DFT results

According to DFT-PBEsol, the (010) Pb₃Sn₂S₅ surface (space group C2/m) (thickness t = 5.8 Å) has an electron affinity of 3.0 eV.

At the DFT-PBE level, Hg4Zn4Se3STe4 (space group Pm) shows an energy of formation of -0.3 eV per atom.

At the DFT-PBEsol level, La substituting for Ba in Ba2LiInO4 (space group P4/mmm) (25% La) shows a lattice constant a of 4.178 Å, a lattice constant c of 8.126 Å, a mean distance from the doped site to its 8 nearest neighbours of 2.713 Å and a change in volume per atom of 0.063 %.

According to DFT-PBEsol, a thin (010)-oriented layer of ScIn₂AlN₄ (~8 Å thick, indexed on the ordered crystal's axes, outermost N replaced by As) has a mean distance to the nearest neighbour of 2.031 Å, a height between the outermost atoms of 8.699 Å and a distance from a replaced site to the nearest atom of the rest of the film of 2.481 Å.

At the DFT-PBEsol level, the (100) surface of chromium tantalate (CrTaO₄) (space group Pmn2₁) (thickness t = 6.1 Å) shows a surface energy of 1.2 J/m².

At the DFT-PBEsol level, the (101̄0) δ-Ni₂Al₃ surface (thickness t = 10.5 Å) (remark: doubtful: it includes the strain energy of another functional's geometry) shows a surface energy of 2.4 J/m².

According to DFT-PBE, a neutral interstitial oxygen atom in L12 TiPd₃ (periodic cell with 32 atoms) has a density of states within about 0.4 eV of the Fermi level of 0.377 states/eV per atom.

According to DFT-PBE, the (001) pyrite-type CdSe₂ surface (thickness t = 10.1 Å) has an ionization potential of 5.0 eV.

According to DFT-r2SCAN, a sheet of Janus PtSSe (space group P3m1) (2 layers) has a calculated smallest direct gap of 1.030 eV.

According to PET-MAD-S 1.6 (machine-learned potential), Al₅As₃Sb₂ (space group Cm) has an energy of formation of -0.4 eV per atom.

According to DFT (LDA), a 2D sheet of W₂S₃Se (space group Pm) (2 monolayers) has a mean electron mass of 0.27 electron masses.

According to PET-MAD-S 1.6 (machine-learned potential), cadmium telluride (CdTe) has a bulk modulus of 37 GPa. In experiments on CdTe (F-43m), the bulk modulus is 42.1 GPa.